First-principles data

compound, space group, system, functional, remark, result
(001)-oriented Ta₅Be₂As surface, I4/mcm, -, RPBE, -, O adsorption energy (RPBE) -3.073 eV
(10-11)-oriented CeMg₂Ni₉ surface, R-3m, -, RPBE, -, O adsorption energy (RPBE) -1.55 eV; ΔE_OH* (RPBE) -1.32 eV; energy of adsorption of O minus that of OH using the Hammer–Hansen–Nørskov revised PBE (RPBE) functional -0.23 eV
(110)-oriented Ti₄TaIr surface, P4/mmm, slab: large, RPBE, -, O adsorption energy (RPBE) -3.033 eV
(110)-oriented L21 Co₂MnAl surface, -, slab: large, RPBE, -, O adsorption energy (RPBE) -0.713 eV
(100)-oriented HoTiGe surface, P4/nmm, slab: large, RPBE, -, O adsorption energy (RPBE) -3.362 eV
(010)-oriented ScCd₅ surface, Cmmm, -, RPBE, relaxed again to a volume 9% larger than its try's, O adsorption energy (RPBE) -0.22 eV; ΔE_CO* (RPBE) -0.01 eV; energy of adsorption of O minus that of CO using the Hammer–Hansen–Nørskov revised PBE (RPBE) functional -0.21 eV
ScTi₉N₉, P-1, -, RPBE, -, O adsorption energy (RPBE) -2.22 eV
(121)-oriented Ba₃In₄Bi₄ surface, Immm, -, RPBE, relaxed again to a volume 10% larger than its try's, O adsorption energy (RPBE) -0.03 eV; ΔE_CO* (RPBE) -0.21 eV; energy of adsorption of O minus that of CO using the Hammer–Hansen–Nørskov revised PBE (RPBE) functional 0.18 eV
Ca3Ru2O7, Cmc21, (100) surface, RPBE, -, O adsorption energy (RPBE) 2.41 eV
(001)-oriented LaNi₃PdGa surface, P2/m, -, RPBE, -, O adsorption energy (RPBE) -1.47 eV; ΔE_OH* (RPBE) -1.36 eV; energy of adsorption of O minus that of OH using the Hammer–Hansen–Nørskov revised PBE (RPBE) functional -0.11 eV
(100)-oriented MnFeCo₂ surface, P4/mmm, -, RPBE, -, O adsorption energy (RPBE) -0.77 eV
bcc Fe, Im-3m, (110) surface, RPBE, -, O adsorption energy (RPBE) -0.719 eV